DFT results

## Ca2Cu3Ge4Ru (P-4m2, #115)
r2SCAN meta-GGA results
mean Bader effective charge QB of Ca: 1.41 e
mean Bader effective charge QB of Ru: -0.55 e
mean Bader effective charge QB of Cu: -0.27 e
mean Bader effective charge QB of Ge: -0.36 e

## CaCl5CuK2 (Cmc21, #36)
r2SCAN+rVV10 results
mean Bader effective charge QB of K: 0.86 e
mean Bader effective charge QB of Ca: 1.59 e
mean Bader effective charge QB of Cu: 0.61 e
mean Bader effective charge QB of Cl: -0.78 e

## CdCl2I2Tl2 (I4/mmm, #139)
r2SCAN+rVV10 results
mean Bader effective charge QB of Tl: 0.70 e
mean Bader effective charge QB of Cd: 1.12 e
mean Bader effective charge QB of I: -0.57 e
mean Bader effective charge QB of Cl: -0.69 e

## Zr3Ir2AuAl3 (P-62m)
r2SCAN meta-GGA results
mean Bader effective charge QB of Zr: 1.68 e
mean Bader effective charge QB of Ir: -3.15 e
mean Bader effective charge QB of Au: -3.12 e
mean Bader effective charge QB of Al: 1.46 e

## BaAg6Ga2 (P4/mmm)
r2SCAN meta-GGA results
mean Bader effective charge QB of Ba: 1.28 e
mean Bader effective charge QB of Ag: -0.18 e
mean Bader effective charge QB of Ga: -0.11 e

## Br6NaPuSc (P-31c, #163)
r2SCAN+U results
mean Bader effective charge QB of Na: 0.89 e
mean Bader effective charge QB of Sc: 1.82 e
mean Bader effective charge QB of Pu: 1.69 e
mean Bader effective charge QB of Br: -0.73 e

## Na5Nd4Ge4O16F (I-4)
r2SCAN meta-GGA results
mean Bader effective charge QB of Na: 0.89 e
mean Bader effective charge QB of Nd: 2.26 e
mean Bader effective charge QB of Ge: 2.39 e
mean Bader effective charge QB of O: -1.39 e
mean Bader effective charge QB of F: -0.85 e

## AgBrCl (Cm, #8)
r2SCAN+rVV10 results
mean Bader effective charge QB of Ag: 0.73 e
mean Bader effective charge QB of Br: -0.28 e
mean Bader effective charge QB of Cl: -0.45 e

## Ca2Cu2Zn (C2/c, #15)
r2SCAN meta-GGA results
mean Bader effective charge QB of Ca: 1.31 e
mean Bader effective charge QB of Cu: -0.94 e
mean Bader effective charge QB of Zn: -0.75 e

## C7H8BBrO3 (P-1, #2)
r2SCAN+rVV10 results
mean Bader effective charge QB of C: 0.03 e
mean Bader effective charge QB of H: 0.21 e
mean Bader effective charge QB of B: 2.30 e
mean Bader effective charge QB of O: -1.35 e
mean Bader effective charge QB of Br: -0.12 e

## L10 CrPt (P4/mmm, #123)
r2SCAN meta-GGA results
mean Bader effective charge QB of Cr: 0.96 e
mean Bader effective charge QB of Pt: -0.96 e

## KRhHfS3 (P21/m)
r2SCAN meta-GGA results
mean Bader effective charge QB of K: 0.83 e
mean Bader effective charge QB of Rh: 0.11 e
mean Bader effective charge QB of Hf: 2.17 e
mean Bader effective charge QB of S: -1.04 e

## NiPd3Sn2 (Ibam, #72)
r2SCAN meta-GGA results
mean Bader effective charge QB of Ni: -0.14 e
mean Bader effective charge QB of Pd: -0.37 e
mean Bader effective charge QB of Sn: 0.63 e

## K2LiGaSb2 (Ibam)
r2SCAN+rVV10 results
mean Bader effective charge QB of K: 0.75 e
mean Bader effective charge QB of Li: 0.87 e
mean Bader effective charge QB of Ga: 0.30 e
mean Bader effective charge QB of Sb: -1.33 e

## AgCa2Pt (P21/m, #11)
r2SCAN meta-GGA results
mean Bader effective charge QB of Ca: 1.37 e
mean Bader effective charge QB of Pt: -1.79 e
mean Bader effective charge QB of Ag: -0.95 e

## Ba2GaSn2 (C2/m, #12)
r2SCAN meta-GGA results
mean Bader effective charge QB of Ba: 1.17 e
mean Bader effective charge QB of Ga: -0.40 e
mean Bader effective charge QB of Sn: -0.97 e